1. MgBe3TeSe3 (space group Pmn21): a search for surface states (r²SCAN) (remark: may differ on a face or cut of like energy) theoretical energy range of the band gap covered by surface states 0.02 eV, theoretical in-gap extent of occupied surface states above the bulk VBM 0.00 eV, theoretical extent of unoccupied surface states into the band gap 0.02 eV